Calculated properties

ZnEt2 adsorbed on fluorinated monoclinic ZrO2(-111), with 18.0 F per nm² (coverage 0.75 per nm², intact) was studied in rev-vdW-DF2//r²SCAN+rVV10 (remark: not checked against measurements; the surface is metastable, as it has a lower form; a bond of the surface opens), where its adsorption energy, defined as E(adsorbate/surface) − E(surface) − E(free adsorbate) equals -0.46 eV.

Within rev-vdW-DF2//r²SCAN+rVV10, WF6 adsorbate on the clean (110) face of rutile-structured SnO2 (coverage 0.78 per nm², intact) (remark: not checked against measurements; partly dissociated, with a bond stretched by over 18%; depends on the slab's thickness) is found to have an adsorption energy, defined as E(adsorbate/surface) − E(surface) − E(free adsorbate) of -1.08 eV.

Within rev-vdW-DF2//r²SCAN+rVV10, SiMe3(NMe2) adsorbed on hydroxylated monoclinic HfO2(001), with 7.6 bridging OH per nm² (coverage 0.95 per nm², intact) (remark: not checked against measurements) is found to have an adsorption energy, defined as E(adsorbate/surface) − E(surface) − E(free adsorbate) of -0.85 eV.

Within HSE06-D3//r²SCAN+rVV10, trimethyl(pyrrolidino)silane adsorbed on α-cristobalite SiO2(101) with 4.9 single silanols per nm² (coverage 0.61 per nm², intact) (remark: the same calculation in r2SCAN+rVV10 missed its lab check) is found to have an adsorption energy, defined as E(adsorbate/surface) − E(surface) − E(free adsorbate) of -1.10 eV.